Calculated properties

Calculations on the (10-10) facet of InPd2Ti (space group No. 194) (11.4 Å thin film) with DFT (LDA) yield a work function of 4.66 eV. Calculations on the (10-10) facet of Al3Co2RhHf3 (space group No. 189) (11.9 Å thin film) with DFT-r2SCAN yield an electronic DOS in a window of about ±0.2 eV centered on the Fermi energy of 0.683 states/eV per atom. With AM05, we obtain for the neutral O interstitial in AlIn5N5As (space group No. 1) (24-atom host supercell) an electronic DOS in a window of about ±0.4 eV centered on the Fermi energy of 0.066 states/eV per atom. With PET-OMat-S (machine-learned potential), we obtain for a neutral Zn-on-Ag antisite defect (11-fold site) in Sn2ZnAg6 (space group No. 71) (27-atom supercell, elemental reference states) an energy of formation of 0.06 eV. Calculations on a neutral vacancy on the Al sublattice (next to 3 P and 1 Sb) in Al4PAsSb2 (space group No. 156) (32-atom host supercell) with PBEsol0 (remark: doubtful) yield a total spin magnetic moment of the cell of 0.500 μB and a maximum site-projected spin moment of 0.147 μB. Calculations on the (010) facet of ZnCu5Sc6 (space group No. 65) (20.5 Å thin film) with DFT-r2SCAN yield a surface energy σ of 1.39 J/m2. With DFT-PBEsol, we obtain for the (100) facet of SnInCu2 (space group No. 59) (8.1 Å thin film) (remark: doubtful) an electronic DOS in a window of about ±0.2 eV centered on the Fermi energy of 0.475 states/eV per atom. Calculations on Sr3PbO4 (space group Pm-3m) with SevenNet-0 (machine-learned potential) (remark: doubtful: the cell and its end members may not have kept one structure) yield a ΔE_mix vs. Fm-3m SrO and Fm-3m PbO of -3.186 meV per atom. Calculations on the (10-10) surface of LiGaPb2O6 (space group P-31m) (14.0 Å film) with HSEsol yield a CBM depth below vacuum of 6.17 eV. With DFT-PBEsol, we obtain for the (010) surface of MnPdTe4 (space group C2/m) (4.0 Å film) a surface energy σ of 0.56 J/m2. With DFT-PBEsol, we obtain for Ir substituting for Rh (next to 1 P) in Rh2Ni2AsP (space group P4mm) (1 in 8) a substitution energy of 0.87 eV. With DFT-PBEsol, we obtain for the (10-10) surface of CsNiI3 (space group P63/mmc) (20.5 Å film) (remark: not the ground state) a total magnetic moment per atom of 0.40 μB/atom. With r²SCAN+rVV10, we obtain for the (010) facet of Pd5V (space group No. 65) (11.4 Å thin film) (remark: doubtful: it includes the strain energy of another functional's geometry) a surface energy σ of 1.85 J/m2. Calculations on Ca-site Na (site 2 of 3) in Gd4Ca3O9 (space group No. 146) (1/6 substitution) with DFT-HSE06 yield a computed energy gap between occupied and unoccupied states of 0.097 eV. With EV93, we obtain for the (110) facet of RhMnHf2 (space group No. 225) (6.7 Å thin film) an electronic DOS in a window of about ±0.2 eV centered on the Fermi energy of 0.906 states/eV per atom, a spin polarization P close to the Fermi level of -37.66 % and a maximum site-projected spin moment of 2.786 μB. With HSE03, we obtain for Zr substituting for Ag in AgBC4N4 (space group P-43m) (1 in 4) (remark: doubtful: the run may have ended in a false, metastable or unconverged electronic or spin state) a computed energy gap between occupied and unoccupied states of 0.259 eV. Calculations on the (010) facet of Li3SbO4 (space group No. 13) (12.2 Å thin film) with DFT-r2SCAN yield a surface energy σ of 2.16 J/m2. Calculations on the (010) facet of Bi3PtBa (space group No. 31) (19.6 Å thin film) with r²SCAN+D3(BJ) yield an electronic DOS in a window of about ±0.2 eV centered on the Fermi energy of 0.409 states/eV per atom. Calculations on Al-site Pb (next to 6 Al, 2 Cu and 6 Ru) in Al6CuRu5 (space group No. 12) (1/12 substitution) with r²SCAN+SOC yield a substitution energy of 3.20 eV. With DFT-HSE06, we obtain for the (110) facet of Pt3Mo (space group No. 47) (6.8 Å thin film) a work function of 5.42 eV. Calculations on a neutral Zr-on-Te antisite defect (site 4 of 7) in Zr3HfSTe7 (space group No. 156) (48-atom host supercell) with HISS yield an electronic DOS in a window of about ±0.4 eV centered on the Fermi energy of 0.232 states/eV per atom. With HISS, we obtain for the (100) facet of KHSe3 (space group No. 2) (18.9 Å thin film) a computed band gap of 2.09 eV. With AM05, we obtain for the (11-20) facet of In2Mg2Ca2Ba (space group No. 166) (5.1 Å thin film) (remark: doubtful: it includes the strain energy of another functional's geometry) a surface energy σ of 0.66 J/m2. Calculations on Si-site Ga in Al6FeSi2 (space group No. 189) (1/6 substitution) with vdW-DF-cx yield an electronic DOS in a window of about ±0.4 eV centered on the Fermi energy of 0.385 states/eV per atom.